Computed values

At the MACE-MPA-0 (machine-learned potential) level, Ti2InAl (space group P4/mmm) (-0.8% biaxial strain in the (100) plane) shows an average volume per atom of 17.4 Å^3/atom.

According to r2SCAN meta-GGA, AlB2 (space group P6/mmm) (+1% uniaxial strain along [1-100]) has an average volume per atom of 8.5 Å^3/atom.